First-principles data

At the HSE level, Br_Se (site 1 of 2) in AlLa5Se8 (I-4, #82) (1 out of 16) (remark: doubtful) shows a calculated largest energy gap near the Fermi level of 0.828 eV.
At the GGA-PBEsol level, SnZn2SiAs4 (I-4, #82) shows a calculated largest energy gap near the Fermi level of 0.491 eV and a calculated occupied-unoccupied gap of 0.491 eV.
At the HSEsol level, neutral V_Te in cubic antiperovskite Na3TeH (40 atoms/cell) shows a calculated largest energy gap near the Fermi level of 1.358 eV and a calculated occupied-unoccupied gap of 0.984 eV.
At the HSE level, neutral V_N (site 1 of 2) in AlSc2Y3N6 (C2/m, #12) (36 atoms/cell) shows a calculated largest energy gap near the Fermi level of 0.654 eV and a calculated occupied-unoccupied gap of 0.000 eV.